Within r2SCAN+rVV10, WI4Cl2 [P-1] is found to have a ΔHf of -0.43 eV atom⁻¹.

Cs2TlBiI6 [R-3] was studied in r2SCAN+rVV10, averaged at 300 K, where its average hole effective mass equals 0.28 mₑ.

Within r2SCAN+U, Fe2O3 [P21/c] is found to have a maximum local magnetic moment of 3.91 μB, a saturation magnetisation μ_0M_s of 0.00 T and an energy change from FM to the most stable non-FM ordering of -170 meV per magnetic atom. Measurements on Fe2O3 (α, R-3c) find an ordered moment of 4.9 μB (for Fe, 4.2 K). Measurements on Fe2O3 (γ) find a saturation magnetisation of 0.478 T (298 K).

Within r2SCAN, from the Fermi surface, HfSb [Cmcm] is found to have a mean plasma energy ħω_p of 2.31 eV.

SnGeO3 [C2/m] was studied in r2SCAN, averaged at 300 K, where its average hole effective mass equals 0.67 mₑ.

rhombohedral perovskite CsGeBr3 was studied in DD-r2SCANH with spin-orbit coupling, where its calculated band gap equals 1.93 eV.

La2CoGaO6 [R-3] was studied in r2SCAN+U, where its ΔHf equals -2.80 eV atom⁻¹.

Within r²SCAN, Li5Pt [P6/mmm] is found to have a shear modulus μ of 10 GPa and a Young's modulus of 26 GPa.